Simulation summary

- near-interfacial V_O defect with one S atom added, a-Al2O3 on a-InGaZnO4, 6.4 Å into the a-InGaZnO4 from interface 1: r2SCAN (remark: one site in one model; shallow levels aren't counted; its depth differs with its charge) stable charge state at the a-InGaZnO4 VBM 2 e, equilibrium defect charge in the n-type limit, EF = EC of amorphous InGaZnO4 0.00 e